{"formula": "rhombohedral potassium iodate", "sg": "R3c", "xc": "DFT-r2SCAN", "C11 [GPa]": 48.2, "C12 [GPa]": 27.8, "C13 [GPa]": 20.0, "C33 [GPa]": 25.5, "C44 [GPa]": 17.4, "C14 [GPa]": 3.1}
{"formula": "monoclinic Co₂LiO₄", "sg": "P2/m", "case": "300 K", "xc": "r2SCAN+U", "wavenumber below which vibrational modes carry 50% of the heat current [cm-1]": 131, "wavenumber below which vibrational modes carry 90% of the heat current [cm-1]": 331}